Computed values

With GGA-PBEsol, we obtain for ZrIr3B4 (P63/m) a magnetic moment of 0.0 Bohr magnetons per atom.